| Formula | Symmetry | System | Theory | Wavenumber below which vibrational modes carry 50% of the heat current [cm⁻¹] | Wavenumber below which vibrational modes carry 90% of the heat current [cm⁻¹] |
|---|---|---|---|---|---|
| Ca₅VO₆ | #12 | temp. 300 K | r2SCAN+U | 93 | 237 |